K₂AgAuCl₆ (space group P2₁/c) / r²SCAN+rVV10 / magnetic moment per atom: 0.0 μB per atom
GdCuAs₂ (space group P4/nmm) / r²SCAN / magnetic moment per atom: 0.0 μB per atom
As₄O₄Cl₁₂ (space group P-1) / r²SCAN / magnetic moment per atom: 0.0 μB per atom
BaAu₂Se₂ (space group I4₁/amd) / GGA-PBE / magnetic moment per atom: 0.0 μB per atom
eta-AuSn₄ (space group Ccce) / GGA-PBE / magnetic moment per atom: 0.0 μB per atom
YbYAlO₄ (space group I4mm) / r²SCAN / magnetic moment per atom: 0.0 μB per atom
Li4BaTe3 (space group R-3m) / r²SCAN / magnetic moment per atom: 0.0 μB per atom
Ag₂ZnFeO₄ (space group P2/m) / r²SCAN (remark: the magnetic order is undecided) / magnetic moment per atom: 0.5 μB per atom
GdIr (space group Cmcm) / r²SCAN (remark: the magnetic order is undecided) / magnetic moment per atom: 0.0 μB per atom
RbSiF₅ (space group Pc) / PBE0 / magnetic moment per atom: 0.0 μB per atom
NaMn₃O₆ (space group P2₁/m) / r²SCAN+U (remark: the magnetic order is undecided) / magnetic moment per atom: 1.0 μB per atom
PdCuSn (space group P4/nmm) / r²SCAN / magnetic moment per atom: 0.0 μB per atom
SrLaVTcO₆ (space group Pc) / r²SCAN / magnetic moment per atom: 0.1 μB per atom
CaPtIn4 (space group Cmcm) / GGA-PBE / magnetic moment per atom: 0.0 μB per atom
ordered Rb₀.₅Li₀.₅F (space group C2/c) / r²SCAN0 / magnetic moment per atom: 0.0 μB per atom
ScPtC (space group P42/mmc) / r²SCAN / magnetic moment per atom: 0.0 μB per atom
HgSe (space group I4/m) / r²SCAN+rVV10 / magnetic moment per atom: 0.0 μB per atom
Zr₂Mn₃Co₃Ir₂ (space group Imm2) / r²SCAN / magnetic moment per atom: 1.5 μB per atom
vacancy-ordered double perovskite Cs₂SnI₆ / GGA-PBE / magnetic moment per atom: 0.0 μB per atom
OsCl₄ (space group Cmmm) / r²SCAN+rVV10 / magnetic moment per atom: 0.0 μB per atom
Li5AuO4 (space group C2/m) / r²SCAN / magnetic moment per atom: 0.0 μB per atom
CuMnVO5 (space group C2/c) / r²SCAN / magnetic moment per atom: 0.4 μB per atom
wolframite-type ScNbO4 (space group P2/c) / r²SCANh / magnetic moment per atom: 0.0 μB per atom
CsNaBa₂U₂O₉ (space group P-3m1) / r²SCAN / magnetic moment per atom: 0.0 μB per atom
GaNbO₄ (space group C2/m) / r²SCAN / magnetic moment per atom: 0.0 μB per atom
double perovskite Y₂CoMnO₆ / GGA-PBE / magnetic moment per atom: 0.0 μB per atom
Au₃Zn₄ (space group I-43d) / GGA-PBE / magnetic moment per atom: 0.0 μB per atom
Re6BeB2 (space group Fddd) / r²SCAN / magnetic moment per atom: 0.0 μB per atom
Ba₄FeO₅ (space group Pmmm) / HSE06 / magnetic moment per atom: 0.0 μB per atom
Ti₃Co₅Al₃ (space group Imm2) / GGA-PBE / magnetic moment per atom: 0.0 μB per atom
Zr₅Sn₄ (space group P6₃/mcm) / r²SCAN / magnetic moment per atom: 0.0 μB per atom
Na₂CuIO₆ (space group P2₁/c) / r²SCAN / magnetic moment per atom: 0.2 μB per atom